| Crystal | Symmetry | Theory | Volume [Å³ per atom] |
|---|---|---|---|
| Ca2BiI | #166 | MS0 | 36.4 |